Computed values

When LaNaO₆Ti₂ [No. 123] is calculated with HSEsol, the calculated band gap is 3.3 eV.
We ran PET-OMat-S (machine-learned potential) on As₃B₄GaP₂ [No. 160] and found that its formation energy is -0.1 eV/atom.
When SeSn₂Te₃Zn₂ [No. 65] is calculated with PET-OMAD-S (machine-learned potential), the formation energy is -0.2 eV/atom.
We ran PBEsol on Cu₃S₃TaTe [No. 160] (+1% uniaxial strain along [1-100]) and found that its hole mass (harmonic mean over directions) is 0.582 m_e, its energy relative to the unstrained cell is 0.359 meV/atom and its uniaxial stress, positive in tension is 0.601 GPa.
We ran PBEsol on SeTe₄Zn₅ [No. 82] and found that its hole mass (harmonic mean over directions) is 0.189 m_e and its median energy of the optical transitions is 4.418 eV.
We ran r2SCAN on BaAgCuSb2 [P4/nmm] and found that its lattice constant a is 4.772 Å, its lattice constant c is 11.08 Å, its density is 7.272 g/cm³ and its mean distance to the nearest neighbour is 2.883 Å.
When PSc₅Se₄ [No. 87] is calculated with SCAN (remark: doubtful: it includes the strain energy of another functional's geometry), the formation energy is -1.8 eV/atom.
We ran HSE06 on LiNaS₄Sc₂ [No. 156] (-4.5% biaxial strain in the (0001) plane, other dimensions held) and found that its electron effective mass is 0.64 m_e.
When Hf4Pt4Zn3Cd [P-1] (-1.2% biaxial strain in the (010) plane) is calculated with r2SCAN, the density of states within about 0.4 eV of the Fermi level is 0.361 states/eV per atom, the energy relative to the unstrained cell is 4.751 meV/atom and the mean in-plane stress, positive in tension is -3.562 GPa.
We ran RPA@r2SCAN on WC [P213] and found that its formation energy is 0.7 eV/atom. When WC (P-6m2) is measured, the formation enthalpy is -40.2 kJ/mol (298 K).
When In2Al2STe3 [P3m1] is calculated with HSE06+D3, the electron effective mass is 0.22 m_e.
We ran PBEsol+D3(BJ) on CdHg₃S₄ [No. 121] and found that its calculated band gap is 0.0 eV.
When FeN₄Ru [No. 18] is calculated with HSE06, the calculated band gap is 0.0 eV.
We ran PET-MAD-S 1.6 (machine-learned potential) on HgMgPd₂Sr [No. 119] and found that its formation energy is -0.6 eV/atom.
We ran r2SCAN on FeO₆Rb₂Se₂ [No. 166] (remark: doubtful) and found that its hole mass (harmonic mean over directions) is 8.313 m_e.
When MgCdTe2 [Amm2] (+2% uniaxial strain along [010]) is calculated with HSE06, the onset of strong absorption (10 per μm) is 3.205 eV, the reflectance at 589 nm is 20.21 %, the refractive index at 589 nm is 2.634, the extinction coefficient at 589 nm is 0.006, the refractive index at 193 nm is 2.309 and the extinction coefficient at 193 nm is 2.221.
When CF₄ [No. 15] (at 2 GPa) is calculated with HSE06+D3, the calculated band gap is 12.3 eV.
We ran PET-MAD-S 1.6 (machine-learned potential) on N₈Y₅Zr₃ [No. 166] and found that its bulk modulus is 175 GPa.
When Ir₅Ni₃ [No. 119] is calculated with MACE-MPA-0 (machine-learned potential) (remark: without LO-TO splitting), the highest zone-center phonon is 199 cm-1.
We ran HSE06+D3 on S₄Se₆SiSn₄ [No. 156] and found that its density is 5.040 g/cm³, its mean distance to the nearest neighbour is 2.583 Å, its lattice constant a is 3.672 Å, its lattice constant c is 31.17 Å and its mean distance from the Si site to its 6 nearest neighbours is 2.474 Å.
We ran rev-vdW-DF2 on In3GaTeSe3 [R3m] (-1.6% uniaxial strain along [11-20]) and found that its volume is 30 Å³/atom.
When Al₂Cu₃Y [No. 65] is calculated with r2SCAN, the volume is 16 Å³/atom.
When Cl₃NaSn [No. 1] (on the lattice of AgSnCl3) is calculated with HSE06, the calculated band gap is 3.7 eV.
When CaV2O5 [Pmmn] is calculated with HSE06 (remark: not the ground state), the magnetic moment is 0.2 μB/atom.